{"formula": "Mg₂ScN", "sg": "No. 166", "xc": "PET-OMat-S (machine-learned potential)", "lowest zone-centre optic mode frequency (negative when imaginary) [1/cm]": 72.72}
{"formula": "VZrCN", "sg": "R3m", "xc": "GGA-PBEsol", "lowest zone-centre optic mode frequency (negative when imaginary) [1/cm]": 168.0}
{"formula": "RbNaIrF6", "sg": "P312", "xc": "GGA-PBEsol", "lowest zone-centre optic mode frequency (negative when imaginary) [1/cm]": 49.19}
{"formula": "Rb₂NaNbO₄", "sg": "No. 121", "xc": "GGA-PBEsol", "lowest zone-centre optic mode frequency (negative when imaginary) [1/cm]": 65.93}